First-principles data

Ni2ZnAl2 (P4/mbm), Li substituting for Zn, 25% Li
functional: SG4
density of states within about 0.4 eV of the Fermi level: 0.314 states/eV per atom

monoclinic In3AlN2As2 (No. 6)
functional: LDA
density of states within about 0.4 eV of the Fermi level: 0.124 states/eV per atom

tetragonal TaV2W3 (No. 123), Mo(W) (next to 8 V and 6 W), substituted fraction x = 1/12
functional: AM05
density of states within about 0.4 eV of the Fermi level: 0.830 states/eV per atom

CaZnSi (P63/mmc), neutral Si vacancy, 24-atom cell
functional: r2SCAN-L
density of states within about 0.4 eV of the Fermi level: 0.361 states/eV per atom

AgCu2O4 (C2/c), F substituting for O, 1 in 16
functional: r2SCAN+D4
density of states within about 0.4 eV of the Fermi level: 0.412 states/eV per atom

orthorhombic Pt2CuAl (No. 47)
functional: r²SCAN
density of states within about 0.4 eV of the Fermi level: 0.233 states/eV per atom
shear modulus (Hill average): 81.31 GPa
Young's modulus (Hill average): 216.7 GPa
Poisson's ratio (Hill average): 0.333
longitudinal speed of sound in a polycrystal: 4.727 km/s
transverse speed of sound in a polycrystal: 2.367 km/s

MgSc3Ru2 (P4/mmm), Pt substituting for Ru, 1 in 8
functional: AM05
density of states within about 0.4 eV of the Fermi level: 0.545 states/eV per atom

La3P2 (R-3m)
functional: r2SCAN+SOC
density of states within about 0.4 eV of the Fermi level: 0.864 states/eV per atom